Calculated properties

Crystal, Symmetry, System, Theory, Average nearest-neighbor distance ⟨dNN⟩ [Å], Separation of the film's two opposite outermost atomic planes [Å], Shortest interatomic distance d_min [Å]
Nb2IrSi2, P4/mbm, "(100) surface, 12.2 Å film", DFT (r2SCAN), 2.486, 11.22, 2.334